Simulation summary

## Mg2O4V (Fd-3m), point defect Li_V, sublattice concentration 1/4
PBEsol results
a: 8.386 Å
average distance from the dopant site to its 4 nearest neighbors: 1.976 Å
relative change in mean atomic volume: 2.115 %

## RhO2 (Pa-3), (110) surface, 3.4 Å film
PBEsol results
γ_surf: 1.66 J m-2

## Pt5Ta, slab cut parallel to the (110) plane, t_film ≈ 14 Å, surface ∥ parent {311}_cubic
HSE06 results
WF: 5.34 eV

## AsCu5Pt6 (001) surface (Immm), 11.8 Å thick
PBEsol results
γ_surf: 2.19 J m-2

## ferrous pyrophosphate (Fe2P2O7) (C2/m)
PBEsol+DMFT results
largest paramagnetic-state d-shell local moment at long times: 3.874 μB
largest instantaneous d-electron local moment: 3.891 μB

## Ba2Se4V (P21/m)
PBEsol results
average volume per atom: 28.8 Å3/atom

## Ni4P2Sr (Cmmm)
WC results
N(E) within ~0.2 eV of EF: 0.862 states/eV per atom

## CoNi3 (P63/mmc)
EAM (force field) results
bulk modulus: 166 GPa

## Au6CaGe2 (P4/mmm), neutral point defect V_Au (12-fold site), 36-atom supercell, elemental reference states
SevenNet-l3i5 (machine-learned potential) results
formation energy: 0.30 eV

## AuBiCaSe3 (010) surface (P21/m), 8.1 Å thick
HSE06 results
conduction band minimum below the vacuum level: 3.64 eV

## MoSi (P4/nmm), neutral point defect H_i, 32-atom cell, Mo-rich growth conditions
r2SCAN+D3(BJ) results
formation energy: 0.41 eV

## Hf3Se5Te3Ti (P3m1)
r2SCAN+D3(BJ) results
a: 3.771 Å
lattice constant c: 25.67 Å